Computed values

SCAN run on In3GaAl3P7 [R3m], +2% biaxial strain in the (0001) plane finished: hole eff. mass (directional harmonic avg.) = 0.294 m0